Calculated properties

S + Lu system (two neutral atoms in free space), lowest potential curve found, separated-atom asymptote set to zero | scalar-relativistic ωB97M-V (remark: not checked against measurements) | pair interaction energy at an interatomic distance of 1.2 Å: 49.98 eV | pair interaction energy at an interatomic distance of 1.3 Å: 32.03 eV | pair interaction energy at an interatomic distance of 1.4 Å: 20.16 eV | pair interaction energy at an interatomic distance of 1.5 Å: 11.92 eV | pair interaction energy at an interatomic distance of 1.6 Å: 5.999 eV | pair interaction energy at an interatomic distance of 1.8 Å: -1.056 eV
I + Ta system (two neutral atoms in free space), lowest potential curve found, separated-atom asymptote set to zero | scalar-relativistic r2SCAN (remark: not checked against measurements) | pair interaction energy at an interatomic distance of 0.9 Å: 471.0 eV | pair interaction energy at an interatomic distance of 1 Å: 302.6 eV
an isolated pair of neutral Cd and Pt atoms, lowest electronic state found, relative to the separate atoms | scalar-relativistic MP2 (remark: not checked against measurements; lacks spin-orbit coupling, which matters here) | pair interaction energy at an interatomic distance of 1.1 Å: 190.6 eV | pair interaction energy at an interatomic distance of 1.2 Å: 122.8 eV | pair interaction energy at an interatomic distance of 1.3 Å: 79.36 eV | pair interaction energy at an interatomic distance of 1.4 Å: 50.99 eV | pair interaction energy at an interatomic distance of 1.5 Å: 32.10 eV | pair interaction energy at an interatomic distance of 1.6 Å: 19.74 eV
an isolated pair of neutral S and Tc atoms, lowest electronic state found, relative to the separate atoms | scalar-relativistic PBE0 (remark: not checked against measurements) | pair interaction energy at an interatomic distance of 2 Å: -4.325 eV
Ni + Sb system (two neutral atoms in free space), lowest potential curve found, separated-atom asymptote set to zero | scalar-relativistic MP2 (remark: not checked against measurements) | pair interaction energy at an interatomic distance of 0.7 Å: 661.4 eV | pair interaction energy at an interatomic distance of 0.8 Å: 405.2 eV | pair interaction energy at an interatomic distance of 0.9 Å: 254.9 eV | pair interaction energy at an interatomic distance of 1 Å: 158.5 eV | pair interaction energy at an interatomic distance of 1.1 Å: 97.62 eV | pair interaction energy at an interatomic distance of 1.2 Å: 59.69 eV
K + Br system (two neutral atoms in free space), lowest potential curve found, separated-atom asymptote set to zero | scalar-relativistic ωB97M-V (remark: not checked against measurements) | pair interaction energy at an interatomic distance of 1.8 Å: 5.461 eV | pair interaction energy at an interatomic distance of 2 Å: 0.578 eV | pair interaction energy at an interatomic distance of 2.2 Å: -2.016 eV | pair interaction energy at an interatomic distance of 2.4 Å: -3.297 eV
Kr + Zr system (two neutral atoms in free space), lowest potential curve found, separated-atom asymptote set to zero | scalar-relativistic CCSD(T) (remark: not checked against measurements) | pair interaction energy at an interatomic distance of 2.6 Å: 0.617 eV | pair interaction energy at an interatomic distance of 2.8 Å: 0.374 eV | pair interaction energy at an interatomic distance of 3 Å: 0.260 eV
an isolated pair of neutral Sc and Sb atoms, lowest electronic state found, relative to the separate atoms | scalar-relativistic r2SCAN (remark: not checked against measurements) | pair interaction energy at an interatomic distance of 2 Å: 0.857 eV | pair interaction energy at an interatomic distance of 2.2 Å: -1.395 eV | pair interaction energy at an interatomic distance of 2.4 Å: -2.144 eV
B + Rh system (two neutral atoms in free space), lowest potential curve found, separated-atom asymptote set to zero | scalar-relativistic ωB97M-V (remark: not checked against measurements) | pair interaction energy at an interatomic distance of 0.125 Å: 10304.0 eV | pair interaction energy at an interatomic distance of 0.15 Å: 7461.1 eV | pair interaction energy at an interatomic distance of 0.2 Å: 4400.0 eV | pair interaction energy at an interatomic distance of 0.25 Å: 2821.3 eV | pair interaction energy at an interatomic distance of 0.3 Å: 1861.3 eV | pair interaction energy at an interatomic distance of 0.35 Å: 1263.9 eV
an isolated pair of neutral Co and Bi atoms, lowest electronic state found, relative to the separate atoms | scalar-relativistic PBE0 (remark: not checked against measurements) | pair interaction energy at an interatomic distance of 0.8 Å: 494.0 eV | pair interaction energy at an interatomic distance of 0.9 Å: 306.5 eV
Pd + Cs system (two neutral atoms in free space), lowest potential curve found, separated-atom asymptote set to zero | scalar-relativistic ωB97M-V (remark: not checked against measurements) | pair interaction energy at an interatomic distance of 1.4 Å: 44.93 eV | pair interaction energy at an interatomic distance of 1.5 Å: 28.40 eV | pair interaction energy at an interatomic distance of 1.6 Å: 17.65 eV | pair interaction energy at an interatomic distance of 1.8 Å: 6.089 eV | pair interaction energy at an interatomic distance of 2 Å: 1.353 eV | pair interaction energy at an interatomic distance of 2.2 Å: -0.429 eV
Mg + Co system (two neutral atoms in free space), lowest potential curve found, separated-atom asymptote set to zero | scalar-relativistic Hartree-Fock (remark: not checked against measurements) | pair interaction energy at an interatomic distance of 1 Å: 57.82 eV | pair interaction energy at an interatomic distance of 1.1 Å: 37.80 eV | pair interaction energy at an interatomic distance of 1.2 Å: 25.20 eV | pair interaction energy at an interatomic distance of 1.3 Å: 17.56 eV | pair interaction energy at an interatomic distance of 1.4 Å: 12.76 eV | pair interaction energy at an interatomic distance of 1.5 Å: 9.622 eV